compound  space group  case  theory  remark  result
(100)-oriented SmCoO₃ surface  Pnma, #62  terminated by 2 O, with Sm beneath  r2SCAN+U  -  E_surf 1.78 J/m2
(0001)-oriented HoCuSi surface  P6₃/mmc, #194  CuSi-terminated, with Ho beneath  r2SCAN  -  electron work function 5.05 eV
CdIn4P4Se  R3m  Cd vacancy  HSE06  -  trap level E_t − E_v (1−/2−) 0.75 eV; trap depth E_c − E_t (1−/2−) 0.49 eV
(101)-oriented SrAgSeF surface  P4/nmm, #129  Sr-terminated, with AgF beneath, from the bulk band edges  r2SCAN  -  ionization potential (IP) 3.44 eV
(10-11)-oriented CsGdS₂ surface  R-3m, #166  terminated by half a plane of Cs, with S beneath  r2SCAN+rVV10  -  atom-projected moment m of the Gd atoms closest to the surface 6.96 μB
BN  F-43m, #216  (C(B)–C(B)) defect complex  r2SCAN  -  metastable trap level E_t − E_v (1−/2−) 4.63 eV; metastable trap level E_t − E_v (2−/3−) 5.02 eV
C₃₀H₂₀Co₂N₆O₈  P-1, #2  -  r2SCAN+rVV10  -  out-of-plane distance between a layer's outermost nuclei 9.68 angstrom; repeat distance per layer in the bulk 8.35 angstrom; shortest distance between atoms in adjacent layers 2.15 angstrom
Mg₄TiN₄  P-1, #2  Al(Ti)  r2SCAN with HSE06 band edges  further charges may be stable  zero-phonon energy for electron capture at a centre of charge 0 1.85 eV; relaxation energy E_rel (electron capture, initial charge 0) 0.60 eV; average phonon energy for electron capture in charge state 0 65 meV; lower-bound estimate of the Huang–Rhys parameter S for electron trapping in charge state 0 9.2; classical nonradiative multiphonon (NMP) barrier for electron capture in charge state 0 0.65 eV; emission peak energy for radiative electron capture in charge state 0 1.25 eV